Calculated properties

orthorhombic Ga2SrSeS3 (space group Fddd)
functional: r²SCAN
electron effective mass in the lightest direction: 0.43 m_0
m*_e along the heaviest axis: 1.92 m_0
splitting between the lowest and next conduction bands at the conduction band minimum: 0.37 eV
minimum CB to CB+1 separation ΔE_min around the CBM: 0.28 eV
magnitude of the exchange splitting of the conduction band edge: 0.00 eV
m_h* along the lightest direction: 0.58 m_0

hexagonal La5Ge3 (space group P63/mcm)
functional: r2SCAN+rVV10
ρ: 6.27 g/cc
energy relative to competing phases: 38 meV/atom
crystal binding energy relative to isolated atoms: 4.98 eV/atom
DOS at E_F: 0.68 per eV per atom

orthorhombic RuSbAs (space group Pmn21), (110) face
functional: r²SCAN
remark: on (110), with the saddle 0.52 eV below the gas
activation barrier E_a for dissociative adsorption of H2(g) calculated with the r2SCAN functional: 0 eV

trigonal Mo2Al4O9 (space group P-3c1)
functional: r2SCAN+U
calculated min. direct gap: 4.10 eV

KLiBa2Ge4Te (space group P-42m)
functional: r²SCAN
electronic dielectric permittivity ε_el (r2SCAN meta-GGA): 7.62

Cs2PtGe2 (space group P-1), compare: mixture
functional: LDA against the same mixture relaxed again
ΔE_LDA vs. competing-phase mixture: 76 meV/atom

monoclinic SbO5SF (space group P21/c), (100) face
functional: r2SCAN+rVV10
electron affinity (semilocal DFT): 6.22 eV
ionization potential (semilocal DFT): 9.89 eV

trigonal Zr6Mg3Li12N14 (space group P-3)
functional: r²SCAN
ρ: 4.14 g/cc
energy relative to competing phases: 33 meV/atom
crystal binding energy relative to isolated atoms: 4.80 eV/atom

ZrGe2 (space group Cmmm)
functional: r²SCAN
formation energy: -0.55 eV/atom

hexagonal TiHfN2 (space group P63/mmc)
functional: r²SCAN
total magnetic moment per atom: 0.00 Bohr magnetons per atom

hexagonal Be3CaO4 (space group P-62c), (10-12) face
functional: r²SCAN
remark: perhaps lowered by a distortion
γ_surf: 1.04 J/m2

FeRuAl4 (space group F222)
functional: r²SCAN
formation energy: -0.46 eV/atom

monoclinic MoNbInO7 (space group P21/m)
functional: r2SCAN+rVV10
calculated E_g: 1.74 eV

tetragonal DyHCl (space group P4/nmm)
functional: r²SCAN
ρ: 6.41 g/cc
energy relative to competing phases: 239 meV/atom
DOS at E_F: 0.45 per eV per atom

tetragonal BiPt2Sm5 (space group I4/mcm)
functional: r²SCAN
ρ: 10.17 g/cc
energy relative to competing phases: 13 meV/atom
DOS at E_F: 0.79 per eV per atom

Nb(SeO3)F3 (space group P3), (11-20) surface
functional: r2SCAN+rVV10
γ_surf: 0.57 J/m2

orthorhombic SrH2F4 (space group Fddd)
functional: r²SCAN
shear modulus: 16 GPa
Young's modulus E: 42 GPa

spinel cadmium selenochromite
functional: r²SCAN
ρ: 5.60 g/cc
energy relative to competing phases: -25 meV/atom
crystal binding energy relative to isolated atoms: 3.43 eV/atom
experimental value: density = 5.675 g/cm³ (spinel, 298 K)

tetragonal MgSi5P2 (space group P-4m2)
functional: r²SCAN
B_0: 87 GPa

tetragonal BiMnHf (space group P4/nmm)
functional: r²SCAN
formation energy: -0.01 eV/atom

hexagonal Nb3SeS4 (space group P-6m2)
functional: r2SCAN+rVV10
remark: the magnetic order is undecided
total magnetic moment per atom: 0.00 Bohr magnetons per atom

Na3LiNiSn4O12 (space group P2/m)
functional: HSE06
calculated E_g: 2.65 eV

orthorhombic Ni2As (space group Cmc21)
functional: r²SCAN
atomic volume: 12.2 Å³/atom

rhombohedral CaSrS2 (space group R-3m)
functional: r²SCAN
atomic volume: 25.3 Å³/atom

AlB2-type beryllium diboride
functional: r2SCAN+rVV10
formation energy: 0.14 eV/atom
experimental value: BeB2 (phase not stated): formation enthalpy = -15.5 kcal/mol, or -0.224 eV/atom (298 K)

orthorhombic AlLa2P3 (space group Pnma)
functional: HSE06
total magnetic moment per atom: 0.00 Bohr magnetons per atom

B33 zirconium cobalt, (111) face
functional: r2SCAN+rVV10
γ_surf: 2.12 J/m2

cubic V2Zr2O (space group Fd-3m)
functional: PBEsol, with faces that a learned potential relaxed and DFT didn't
5 nm particle formation energy from slabs optimized with a machine learning potential rather than DFT: -0.863 eV/atom

rhombohedral Zn2Mo2Ti5C6 (space group R-3m)
functional: r²SCAN
atomic volume: 11.2 Å³/atom

monoclinic PdAg24Ca7F48 (space group Cm)
functional: r²SCAN
ρ: 5.10 g/cc
crystal binding energy relative to isolated atoms: 3.59 eV/atom
DOS at E_F: 0.147 per eV per atom

monoclinic Gd20O37 (space group C2/m)
functional: r2SCAN+rVV10
total magnetic moment per atom: 0.00 Bohr magnetons per atom

Sc4SnSe3 (space group I4/mmm)
functional: r2SCAN+rVV10
remark: 98% if the elements aren't told apart
fractional area of the dominant set of symmetry-equivalent faces on the Wulff polyhedron: 67 %